Calculated properties

TiSnSSe₃, neutral Sn_Se defect (site 4 of 6) in a sheet, 36 atoms per supercell; PBEsol (remark: doubtful); work function: 5.21 eV
TiIn2 (Cmmm), (100) surface, 6.3 Å film; HSE06; work function: 4.09 eV
Rh2In3 (P-3m1), (0001) surface, 10.9 Å film; r2SCAN; work function: 4.41 eV
Pd₅BiSe₂, nanosheet; r2SCAN+SOC; work function: 4.91 eV
rhombohedral Ir₄Ni(0001) surface (R3̄m), 10.7 Å thick; MS-B86bl; work function: 5.49 eV
orthorhombic WRhPt(100) surface (Imm2), 6.8 Å thick; r2SCAN+SOC; work function: 4.63 eV
rhombohedral ZrPd₄Al₃(101̄0) surface (R3̄m), 5.0 Å thick; HSEsol; work function: 4.44 eV
HfTaS3Se, sheet; HSE06 (remark: doubtful); work function: 5.15 eV
inverse Heusler Fe₂CoSi(110) surface (F4̄3m), 5.9 Å thick; BEEF-vdW; work function: 5.01 eV
tetragonal Ca₄Mg(110) surface (I4/m), 6.8 Å thick; PBEsol; work function: 2.94 eV
monoclinic ordered In₀.₆Ga₀.₄Te(010) surface (C2/m), 8.5 Å thick; LDA; work function: 4.68 eV
tetragonal CoPtNi₂(100) surface (I4̄m2), 9.0 Å thick; r2SCAN; work function: 4.91 eV